Simulation summary

## interstitial O near SiO2 on Si-strained Si0.75Ge0.25(001), interface 1, 1.9 Å into a-SiO2, charge +1: bonded to 1 Ge + 2 Si, charge -2: bonded to 2 Si
HISS results
remark: one site in one model; one charge is only metastable; not converged with the cell's size; the same calculation in HSE06 missed its lab check
defect transition level (0/-2) above EV of Si0.75Ge0.25: 2.10 eV
defect transition level (-1/-2) above EV of Si0.75Ge0.25: 1.65 eV